Calculated properties

Compound & System & Method & Remark & Result \\
\hline
monoclinic gallium oxide & sulfur replacing oxygen adjacent to a gallium vacancy (S_O–V_Ga), charge 0, spin 1/2, on the Ga site with 4 O at a mean 1.84 Å and the O site with 3 Ga at a mean 1.87 Å, about C1 symmetry, nucleus: Ga with 6 O at 1.93 to 2.05 Å, 3.08 Å from the atom with the most spin & HSE06 & a lower, rearranged state exists; the isotropic part lacks core polarization & isotropic ⁶⁹Ga hyperfine coupling a 37.1 MHz; axial ⁶⁹Ga hyperfine coupling b (A∥ = a + 2b) 2.26 MHz \\
an intermediate of the gas-phase oxidative addition W(CO)5 + GeH4 → WH(GeH3)(CO)5 & singlet, with both the old and the new bonds & PW6B95-D3(BJ)//ωB97X-D3(BJ) & not checked against measurements & enthalpy at 298 K relative to the separated reactants -88.1 kJ/mol \\